Calculated properties

gaseous AlCl3(NH3), name: amminetrichloroaluminium; G0W0@ωB97X-D3(BJ)//ωB97X-D3(BJ); binding energy of the occupied level numbered 1 from the HOMO, degenerate sets counted once 11.2 eV
α-quartz SiO2, Li–N complex (Li_i–N_O), net spin 1 μB at charge -1 and 0 μB at charge -2, in a metastable form at charge -2; DD-r2SCAN + one-dimensional multiphonon theory with HSE06 coupling (remark: one charge is never the lowest (negative U); the pair isn't bound at some charges; the repulsion is overstated; such values missed their lab check badly, and real capture can be far faster); direct nonradiative multiphonon electron capture cross section at T = 300 K, initial charge state -1 1.2e-20 cm²
the reaction Sc(N(CH3)2)3* → Sc(CH3NCH2)(N(CH3)2)2* + H* on Sc/Si-terminated ScSi(010) (axes c < a < b); r2SCAN+rVV10//rev-vdW-DF2 (remark: the same calculation in rev-vdW-DF2 missed its lab check; the barrier may be too low, as DFT didn't follow the whole path); activation energy (Ea) relative to the adsorbed reactant state 0.82 eV; transition-state energy referenced to the vapour-phase reactant -3.25 eV
ZrCl4 adsorbed on the clean α-Al2O3(1-102) surface, coverage 0.82 per nm², intact; r2SCAN+rVV10 (remark: not checked against measurements); adsorption energy, negative when adsorption is favourable -3.65 eV
TiN(001)/amorphous SiO2/TiN(001) with an excess of 1.7 O atoms nm⁻², added O atom (bonded to 5 Ti at 2.12 to 2.29 Å; in the electrode's outer plane) at O on N's site (in the electrode's outer plane) in a stack; r2SCAN ΔSCF (remark: atoms' shifts narrowly missed their lab check; one small model of the interface; the oxide's binding energies are probably too high); O 1s XPS peak position in binding energy (EF = 0, calibrated to one measured peak) 530.72 eV
Al(CH3)3 adsorbed on the PF3-precovered Al-terminated RuAl(100) surface (1.9 PF3/nm²), 1.07 nm² cell; r2SCAN+rVV10//rev-vdW-DF2 (remark: the same calculation in rev-vdW-DF2 missed its lab check on clean surfaces; an adsorbed state may be short-lived); surface binding energy of the adsorbate, Eb (negative if bound) -1.97 eV; adsorption energy difference from the bare surface (positive if weaker) -0.26 eV
H interstitial in amorphous In-Ga-Zn-O (In:Ga:Zn = 1:3:2), 168-atom sample no. 3, Fermi level at the conduction band minimum, against ½H2; HSE06 (relaxed in HSE06) (remark: a learned potential made the glass; the activation energy is too high, to judge by measurements); ΔEf(min) + ΔEm(long-range) for charge state +1 0.61 eV
ZnGaInO4 (P2/m, monoclinic), F–Si complex (F_i–Si_Ga), with its cations ordered, net spin 1 μB at charge +1 and 0 μB at charge 0, in a metastable form at charge 0; HSE (remark: the same atoms are lower as another defect; one vibration describes it poorly; from an extrapolated curve; such barriers missed their lab check, and real ones can be far lower); Marcus activation energy for electron capture by the defect in charge state +1 0.11 eV; Eb,p (classical, CC diagram, q = 0 before capture) 0.11 eV; activation barrier for capture of a hole at charge 0, Marcus model 0.14 eV
In–O bond cleavage in the indium silicate cluster model [In(OH)3–OSi(OH)3]⁻ by aqueous HCl, 3 further explicit waters, etchant at 1 mol/L, its parts already together, a path on which the metal first binds the new group; r2SCAN-D4/SMD//B3LYP-D4 (remark: this method missed its lab check; includes the metal's uptake of water; the metal may hold too few waters; forms with a further bridge, which can be much lower, were left out); Gibbs free energy of the reactant complex relative to the separated reactants at 25 °C -64.1 kJ mol⁻¹; G_rel of the 2nd TS (2 H transfers, T = 25 °C, zero at isolated reactants) -65.0 kJ mol⁻¹
rock-salt MgO with 8 Zn for Mg in 16 formula units, one quasi-random cell, stress-free, space group P1, pseudocubic axes a ≤ b ≤ c, single domain at 0 K and fixed strain; GGA-PBEsol (remark: not checked against measurements; r2SCAN+rVV10 misses the rise in permittivity seen in real (Be,Mg)O films); c-axis relative permittivity between −1 and +1 MV/cm 16.3; change in c-axis polarization from 0 to 1 MV/cm 1.36 μC/cm2; charged energy density for a c-axis field of 1 MV/cm 0.68 J/cm³
Cu diffusion along the (20-21)[1-210] symmetric tilt grain boundary in hcp Ru; r²SCAN (remark: this method missed its lab check); ΔE_sub of Cu relative to the most stable Cu state there 0.00 eV; energy of substitutional Cu paired with an Ru-site vacancy, relative to the lowest-energy Cu state there 1.84 eV
bare Au(111) surface, band of the rock of CH3 bonded to Si (mixed with the antisymmetric Si-C stretch of CH3 bonded to Si; the 2nd highest in wavenumber of 3 such; 2 modes per cell) at the reacting site after the step SiMe3(NMe2) → SiMe3* + NMe2*, 1.2 nm² cell; GGA-PBEsol (remark: such values missed their lab check in r2SCAN+rVV10; the real surface's full reconstruction is left out; the product may have lower forms); intensity-weighted average harmonic wavenumber 720 cm-1
fluorinated β-Ga2O3(010), with 11.6 F per nm², reaction Ga* + 3 F* + 3 Hdmae(g) → Ga vacancy + Ga(dmae)3(g) + 3 HF(g) (dmae = 2-dimethylaminoethoxide) at a top Ga atom (originally bonded to 3 F and 2 O), 1.37 nm² cell; r2SCAN+rVV10 (remark: this method missed its lab check on which materials etch; the surface is metastable, as it has a lower form); net reaction energy per atom removed 4.18 eV
second intermediate minimum on the reaction path for Si–N bond rupture by H2O with NH3 assistance in the water-solvated SiN_x model cluster Si(NH2)(OH)2-N(SiH3)2, 3 further explicit waters, etchant at 1 mol/L, associative path; at this point: adduct; ωB97M-V/SMD//B3LYP-D4; Wiberg index of the scissile Si–N bond to the leaving group 0.66; IAO charge on the central Si atom 1.80 e; partial charge on the leaving nitrogen from intrinsic atomic orbital analysis -1.34 e
amorphous In-Ga mixed oxide with a molar In-to-Ga ratio of 2:1, O atom (neighbours Ga at 1.83 Å (which has 4 O), In at 2.10 Å (6 O), In at 2.40 Å (5 O); 2.37 Å from the defect) at interstitial H (charge -1; as H on metal; nearest metals In at 1.9 Å, In at 2.0 Å, In at 2.3 Å, Ga at 3.2 Å and In at 3.3 Å); r²SCAN (remark: not checked against measurements; a learned potential made the glass; usually not the lowest form at this charge; without the cell's charged background, about 0.2 eV higher per unit of positive charge; with the core hole its sign may differ); ΔEB(O 1s, initial state) with respect to the pristine-film O average -0.65 eV; initial-state chemical shift of the O 1s XPS binding energy from the same atom's defect-free value -0.96 eV
Cr substituting for Al at the Σ3 (111)[1-10] symmetric tilt grain boundary in RhAl with the CsCl structure, substituting on the most open Al site, one solute atom per 0.61 nm²; r²SCAN (remark: not checked against measurements); solute binding energy relative to a substitutional site in bulk RhAl, negative if bound 0.14 eV
interstitial Fe near the Si(001)/Si4O5N2 interface, 0.2 Å into the Si from interface 2, bonded to 1 N + 4 Si at charge +2, bonded to 1 N + 5 Si at charge -1; r²SCAN (remark: one site in one model); (+1/0) charge transition level above the Si VBM 0.62 eV
Al2Pt (Fm-3m, cubic), fluorite-type structure, under a constant hydrostatic pressure of 8 GPa, in tension along [100], other stresses relaxed, stress and strain counted from the hydrostatic state; r²SCAN; lowest vibrational frequency of a small supercell strained 7.5% in tension (rigid translations removed, imaginary shown as negative) 1.31 THz
HfSiO4 (I41/amd), P on Si's site next to a vacancy of O, charge 0, spin 1/2, about Cs symmetry, nucleus: O with 1 P at 1.64 Å and 2 Hf at 2.14 to 2.24 Å, 4.3 Å from the atom with the most spin, mean of 2 alike; HSE (remark: this charge is never the stable one); principal component of A(¹⁷O) with the smallest absolute value -31.3 MHz; ¹⁷O principal hyperfine coupling constant (middle by magnitude) -31.7 MHz; ¹⁷O HFC principal value Aii (greatest in magnitude) -45.5 MHz; core correction A1c to the ¹⁷O Fermi-contact hyperfine coupling 2.96 MHz
gaseous pyrrole, C atom (bonded to H, N and C; one of 2 alike), isolated molecule; all-electron r2SCAN ΔSCF on r2SCAN+rVV10 geometries; carbon 1s core-electron binding energy shift (ΔCEBE) from C bonded to 4 H in gaseous CH4 -0.11 eV
amorphous InGaZnO_x (In/Ga/Zn molar ratio 5/1/6), O atom (bonded to 2 In, 1 Ga and 2 Zn; to 1 In, 1 Ga and 2 Zn without the defect; 2.61 Å from the defect) at interstitial H (charge +1; as a hydroxyl; nearest metals Zn at 2.4 Å, Ga at 2.5 Å, In at 2.7 Å, In at 2.7 Å and In at 3.0 Å); r²SCAN (remark: such values missed their lab check; a learned potential made the glass; includes a lasting rearrangement of the glass); ¹⁷O quadrupole coupling constant (C_Q) -2.26 MHz; electric field gradient asymmetry parameter 0.46
a Si dangling bond (backed by two Si and one Ge) near the interface of HfO2/SiO2 on Si0.5Ge0.5(001) strained to Si, 0.5 Å into the Si0.5Ge0.5 from interface 1, the upper (001) face of Si0.5Ge0.5 against SiO2, total charge 0, reaction: Si-H → bare Si + H in a nearby bond; RPBE + transition-state theory with a kT/h prefactor (remark: one path at one site in one model; the same calculation in HSE06 missed its lab check); order of magnitude, log10(k/s⁻¹), of the forward rate with zero-point vibrational energy correction at 125 °C -15.3; order of magnitude, log10(k/s⁻¹), of the forward rate with zero-point vibrational energy correction at 400 °C -3.5
an extra Co atom in amorphous Zr2Al2O7, charge +3, Fermi level at mid-gap, mean over cells' lowest sites; r2SCAN+rVV10 on r2SCAN geometries (remark: not checked against measurements; a learned potential made the glass); heat of solution relative to bulk Co 1.85 eV; incorporation energy relative to an isolated Co atom -3.04 eV
Ge(100)-(2×1):H, one H per surface dimer atom, reaction Ge-H* + SiCl4 → Ge-Cl* + SiHCl3 (ligand's swap with surface hydrogen), 1.28 nm² cell; ωB97M-V//r2SCAN+rVV10 (remark: not checked against measurements); activation barrier from the adsorbed state 1.68 eV; ETS relative to separated reactants 1.23 eV; reverse barrier from the adsorbed products 1.52 eV; overall activation energy, largest rise from any state to a later one, with desorption included 1.68 eV